DFT results

formula, space group, case, functional, remark, result
amorphous 2:1:3 indium-gallium-zinc oxide, -, "In atom (bonded to 5 O; 2.61 Å from the defect) at an O vacancy with two H 3.6 and 3.9 Å away (charge +2; as one H on metal and a hydroxyl; the missing O was bonded to 1 In and 3 Zn; the metals nearest to the vacant site are Zn at 1.7 Å, Zn at 2.2 Å, Zn at 2.2 Å, In at 2.5 Å and Zn at 3.0 Å)", LAK on r²SCAN geometries, "such values missed their lab check, which had only other elements; a learned potential made the glass", C_Q(¹¹⁵In) -219 MHz
interstitial O near the a-SiO2/a-InGaZnO4 interface, -, "4.7 Å inside amorphous InGaZnO4 from interface 1, 1×Ga + 1×In + 1×O bonding in charge state +2, 2×Ga + 2×In in charge state -2", HISS, one site in one model; includes a wider rearrangement of the stack; the defect moves or rebonds away from this site; not converged with the cell's size; the same calculation in HSE06 missed its lab check, thermodynamic transition level ε(0/-2) relative to the valence band maximum of amorphous InGaZnO4 2.50 eV
clean diamond(001)-2×1, -, "neutral S atom on C's site, 1.01 nm² cell", r²SCAN+rVV10, "a carrier lies partly on the slab's underside; a structure isn't fully relaxed; its electronic state is in doubt; the reference's carrier lies at the surface, so it depends on that one's depth", mean S–host bond length with S one atomic layer below the topmost layer 1.72 Å
dissociation of adsorbed PtI2 into adsorbed PtI and I on Pt(111), -, -, rev-vdW-DF2, -, "transition-state Pt–I bond length for the bond being broken 3.78 Å; ν_imag of the transition state (magnitude, slab frozen) 14 cm-1; net Bader charge of the adsorbate at the transition state 0.12 e; ΔZPE‡ (forward) -0.01 eV"
bare molybdenum (110) substrate, -, "band of the C-H stretch of CH2 bonded to C and three Mo (the higher in wavenumber of 2 such; one mode per cell) at the reacting site after the step Et* → CH2=CH2* + H* (earlier: Et is adsorbed alone), in-plane cell area of 1.1 nm²", rev-vdW-DF2, such values missed their lab check in r2SCAN+rVV10; the product may have lower forms, harmonic vibrational wavenumber ν̃ 2929 cm-1
chlorinated (-111) surface of monoclinic HfO2 carrying 2.3 terminal (singly bonded) and 6.9 bridging Cl per nm², -, "C atom (bonded to H and 2 O) of intact adsorbed HCOOH, surface concentration Γ = 0.76 nm⁻²", r²SCAN on r²SCAN+rVV10 geometries, "less sure, as electrons probably drifted into a level that the hole pulls down", "Bader charge on C in the core-hole state, including the charge of the hole 0.54 e; screening electrons gained by the adsorbate with the core hole (Bader count, which overstates charge transfer) 0.34"
amorphous 1:1:4 indium-gallium-zinc oxide, -, "O atom (bonded to 1 In and 3 Zn at 1.92 to 2.30 Å), no defects, quench #5", r²SCAN, such values missed their lab check; a learned potential made the glass, NQCC C_Q for ¹⁷O -2.03 MHz; electric field gradient asymmetry parameter 0.41
germanium, -, "V(Ge)-S(Ge) associate, minimum-energy configuration at every charge state", HSE, the spin is unsure, "relaxation volume in charge state 0 -15.4 Å^3; rate of change of formation energy with (001) in-plane biaxial tensile strain at charge 0 91 meV/%; lowest slope of formation energy vs. tensile strain among defect orientations, uniaxial stress along [110], charge 0 2 meV/%; strain sensitivity of the defect formation energy under [110] uniaxial tensile stress, signed maximum over orientations (q = 0) 87 meV/%"
an As dangling bond (backed by three Ga) near the interface of HfO2 on GaAs(110), -, "1.2 Å into the GaAs from interface 2, the lower (110) face of GaAs against HfO2, total charge 0, reaction: As• + H2O → As-OH + H", LC-ωPBE, "one path at one site in one model; the released atom ends up bonded, not free; an end point may not be fully relaxed; more than one step, with one saddle converged; no saddle lies above both ends; not checked against measurements", energy at the top of the minimum-energy path relative to the unreacted neutral dangling bond and isolated H2O 1.90 eV
carbon, "Fd-3m, #227", "point defect Ca(C), charge state +2, 2 unpaired electrons", r²SCAN + T-matrix, "not checked against measurements; leaves out scattering by the defect's spin or reorientation; rough, as its spin state depends on the k-points", "lowest resonance frequency of phonon scattering from scattering phase shifts, sharp and broad resonances alike 4.5 THz"
amorphous In-Ga-Zn oxide (In:Ga:Zn = 5:1:3), -, metal with a share of the trapped electrons at an O vacancy (charge 0), LAK on r²SCAN geometries, "such values missed their lab check, which had only other elements; a learned potential made the glass; some sites may ionize in a larger cell; some sites aren't minima in HSE06", average absolute ¹¹⁵In quadrupole coupling constant C_Q for the 9 sites where In is bonded to 5 O 175 MHz
TiSi, Pnma, "Re migration by the interstitial mechanism, axes b < c < a", r²SCAN, not checked against measurements, "Em along [010] 1.18 eV; 3D migration barrier 1.68 eV; transition-state solution energy of Re, highest saddle, vs. elemental bulk Re 6.26 eV; energy cost of the true interstitial over the most stable form, where it replaces a host atom on its site 0.19 eV; migration barrier for purely interstitial diffusion, without occupying a host lattice site 0.98 eV"
(2×1) Si(100) with one hydrogen atom chemisorbed on each atom of the surface dimers, -, "etch step (*Si)2(*SiH)SiH + H(g) → (*Si)(*SiH)SiH2 + *Si• (H• breaking the Si-Si back bond; biaxially strained by +2%), simulation cell of 1.23 nm²", r²SCAN+rVV10, -, "μ⊥(products adsorbed) − μ⊥(initial surface) per cell, positive toward the vacuum -0.02 e Å"
amorphous 4:2:3 indium-gallium-zinc oxide, -, "O atom (bonded to 2 In and 2 Zn; 2.87 Å from the defect) at an O vacancy with one H 3.5 Å away (charge -1; as H on metal; the missing O was bonded to 3 In and 1 Zn; the metals nearest to the vacant site are In at 1.9 Å, In at 2.2 Å, In at 2.2 Å, In at 2.4 Å and Zn at 2.9 Å)", HSE06 on r²SCAN geometries, "such values missed their lab check; a learned potential made the glass; it may ionize in a larger cell; metals trap two of the electrons, and in HSE06 such forms are almost never as stable as charge +1; the sign means little, as η is near 1", NQCC C_Q for ¹⁷O -2.51 MHz
gas-phase silylation MoH2(EtCp)2 + SiH4 → MoH(EtCp)2(SiH3) + H2, -, -, ωB97X-D3(BJ), -, S(products) − S(reactants) at 298 K and 1 bar -37.8 J/(mol K); ZPE contribution to the enthalpy of reaction -6.9 kJ/mol
beta-gallium(III) oxide, -, "N(O)-Cl(O) associate, charge +1, spin 1/2, on the O site with 3 Ga at a mean 1.91 Å and the O site with 3 Ga at a mean 1.87 Å, about C1 symmetry, nucleus: Ga with 3 O at 1.83 to 1.86 Å and 1 N at 1.89 Å, 1.89 Å from the atom with the most spin", HSE, -, CQ(⁶⁹Ga) 15.4 MHz; asymmetry parameter η 0.31; spin density integrated over the atom's Voronoi cell -0.001 electrons; spin-up minus spin-down s occupation in the atom's PAW sphere -0.007 electrons; spin-up minus spin-down p occupation in the atom's PAW sphere -0.010 electrons; integrated d spin density inside the atomic PAW sphere 0.009 electrons
perovskite BaTiO3 with 4 K at Ba sites and 4 Nb at Ti sites among 8 formula units, -, "unstressed Cc phase, one quasi-random configuration, a ≤ b ≤ c in the pseudocubic frame", r²SCAN+rVV10, not checked against measurements; includes local shifts around the defects, average polar displacement of Ti along a 0.015 Å; average polar displacement of Ti along b 0.086 Å; average c-axis polar displacement of titanium atoms 0.086 Å
monoclinic ZrO2, P21/c, "Ca on Zr's site next to Cl on O's site, charge -2, spin 1/2, on the O site with 3 Zr at a mean 2.09 Å, about C1 symmetry, nucleus: Zr with 7 O at 2.06 to 2.29 Å, 5.56 Å from the atom with the most spin", r²SCAN on HSE06 geometries, not checked against measurements, ⁹¹Zr nuclear quadrupole coupling constant (NQCC) -25.3 MHz
gallium arsenide, -, "Te(As)-C(As) associate, minimum-energy configuration at every charge state", r²SCAN, -, "relaxation volume in charge state 0 -14.6 Å^3; biaxial strain coefficient of the defect formation energy ((001) plane, tensile positive), lowest value over all orientations, charge state 0 68 meV/%; max. slope of formation energy vs. (001) biaxial tensile strain across orientational variants of the defect, charge 0 80 meV/%; lowest slope of formation energy vs. tensile strain among defect orientations, uniaxial stress along [110], charge 0 26 meV/%; strain sensitivity of the defect formation energy under [110] uniaxial tensile stress, signed maximum over orientations (q = 0) 40 meV/%"
HfZrO4, Pc, "vacancy of O next to interstitial H, on the O site with 2 Hf + 1 Zr neighbours at a mean 2.11 Å, net spin 0 μB at charge +3 and 1 μB at charge +2", DD-r²SCAN, one charge is never the lowest (negative U); the pair isn't bound at some charges; the host also self-traps holes; such values missed their lab check, "photon energy of vertical emission on hole capture at charge +2, if radiative 2.84 eV; vertical excitation energy from the VBM to the defect level, initial charge state +3 5.29 eV"
BH* dissociation into B* and H* on F-covered Ir(211) (14.6 F atoms nm⁻²), -, in-plane cell area 1.09 nm², harmonic transition-state theory on optB88-vdW//rev-vdW-DF2, "the same calculation in rev-vdW-DF2 missed its lab check on clean surfaces' barriers; the layer rearranges into a higher form than its reference, and a lower one may exist; the layer has a lower arrangement that the search missed; the layer rearranges into a lower form than its reference", decadic logarithm of the forward rate coefficient in s⁻¹ at 200 °C 5.2; decadic logarithm of the forward rate coefficient in s⁻¹ at 300 °C 6.6; decadic logarithm of the forward rate coefficient in s⁻¹ at 400 °C 7.6
Al(CH3)2Cl + CH3CH2OH → Al(CH3CH2O)(CH3)2 + HCl (gas-phase protonolysis), -, -, collision-limit rate theory on ωB97M-V//ωB97X-D3(BJ), "this method missed its lab check on rates; no saddle was found, and the real rate may be far lower", common logarithm of an upper bound on the high-pressure-limit reaction probability per collision at 100 °C -4.8; common logarithm of an upper bound on the high-pressure-limit reaction probability per collision at 200 °C -4.0; common logarithm of an upper bound on the high-pressure-limit reaction probability per collision at 300 °C -3.5; common logarithm of an upper bound on the high-pressure-limit reaction probability per collision at 400 °C -3.2
amorphous InGaZnO4 bearing 6.9 OH groups per square nanometer, -, "surface Zn atom (bonded to 4 O; 2.6 Å below the adsorbate-free surface's top heavy atom) beside the adsorbed product of the step O-BCl2* + H2O → O-BCl(OH)* + HCl (earlier: BCl3 binds at O-H and loses Cl as HCl), surface concentration Γ = 0.86 nm⁻²", r²SCAN on r²SCAN+rVV10 geometries, "one small patch, and a learned potential made the glass; the surface is metastable, as it has a lower form; the product may have lower forms", "ground-state QTAIM charge of Zn 1.30 e; Bader charge on Zn in the core-hole state, including the charge of the hole 1.90 e"
W(CO)5(py) → W(CO)5 + py in the gas phase, -, py: pyridine, r²SCAN-D4//ωB97X-D3(BJ), not checked against measurements, bond dissociation energy D_0 1.70 eV